First-principles data

We ran DFT-HSE06 on Ga on Al's site next to Zr on Al's site in alpha-Al2O3 (R-3c) (charge 0, spin 1/2, about C1 symmetry, nucleus: O with 3 Al at 1.80 to 1.96 Å and 1 Zr at 2.07 Å, 2.07 Å from the atom with the most spin) (remark: this charge is never the stable one) and found that its smallest-magnitude principal value of the ¹⁷O hyperfine tensor is 5.57 MHz, its oxygen-17 hyperfine interaction tensor eigenvalue with the middle absolute value is 5.78 MHz, its ¹⁷O HFC principal value Aii (greatest in magnitude) is -12.9 MHz and its core-polarization contribution to the ¹⁷O isotropic hyperfine coupling constant is 3.24 MHz.
We ran DFT-HSE06 on Nb on Hf's site next to interstitial H in monoclinic HfO2 (P21/c) (charge -1, spin 1/2, about C1 symmetry, nucleus: O with 3 Hf at 2.08 to 2.22 Å, 1 H at 2.14 Å and 1 Nb at 2.18 Å, 2.18 Å from the atom with the most spin) and found that its smallest-magnitude principal value of the ¹⁷O hyperfine tensor is -2.07 MHz, its oxygen-17 hyperfine interaction tensor eigenvalue with the middle absolute value is 5.91 MHz, its ¹⁷O HFC principal value Aii (greatest in magnitude) is 7.87 MHz and its core-polarization contribution to the ¹⁷O isotropic hyperfine coupling constant is 0.91 MHz.